1. orthorhombic As2 In5 P2 Sb1 (No. 44): DFT-PBEsol E_form -0.16 eV per atom
2. rhombohedral Al4 In1 P5 (No. 160), -0.5% biaxial strain in the (0001) plane: DFT-r2SCAN volume per atom 21.3 Å³/atom